DFT results

* BaCu2Ga5 (Immm, #71), (0 1 0) face, 17.7 Å thick film: r²SCAN calculated band gap 0.00 eV
* Pd2AgGa, (110) thin film, ca. 8 Å thick, outermost silver exchanged for copper: HSE work function 4.59 eV
* CaPtGe (P21/c, #14), (0 0 1) face, 10.5 Å thick film: r²SCAN work function 3.76 eV
* MoNCl3 (P-1, #2), neutral missing Mo atom (VMo) (site 2 of 2), 40-atom supercell, referenced to the pure elements: r²SCAN (remark: doubtful: it includes the strain energy of another functional's geometry) formation energy 7.65 eV
* Zr2Pt2GeSi (R3m): GGA-PBEsol elastic constant C44 60.52 GPa, Poisson's ratio (Hill average) 0.321, longitudinal speed of sound in a polycrystal 5.057 km/s, transverse speed of sound in a polycrystal 2.595 km/s, elastic Debye temperature 324.7 K
* MgAg2GeS4 (I-4, #82), (1 0 0) face, 14.1 Å thick film: HSE ionization potential 6.76 eV
* Co5NiCu10 (Amm2): r²SCAN density of states within about 0.4 eV of the Fermi level 0.651 states/eV per atom, spin polarisation near the Fermi level -57.57 %, largest spin moment on one atom 1.954 μB, energy of mixing from Ni3Cu5 and Co3Cu5 in the Fmmm structure 8.537 meV/atom
* InZrF5 (Cm): HSE calculated band gap 4.28 eV
* CsKNaP (P-3m1, #164), neutral missing K atom (VK), 32 atoms per supercell: HSE calculated widest gap near the Fermi level 0.848 eV, calculated gap between filled and empty levels 0.000 eV, net spin moment of the cell 1 μB, largest spin moment on one atom 0.171 μB
* LaSF (P-6m2, #187), (11-20) face, 4.1 Å thick film: vdW-DF-cx ionization potential 6.76 eV
* Ni4Au2Sn7 (C2/m, #12), (1 0 0) face, 13.2 Å thick film: r²SCAN+rVV10 density of states within about 0.2 eV of the Fermi level 0.437 states/eV per atom
* scheelite-type CaMoO4 (I41/a, #88), Pt substitutional on Mo (PtMo), sublattice concentration 1/4: r²SCAN+rVV10 net spin moment of the cell 2 μB, largest spin moment on one atom 0.616 μB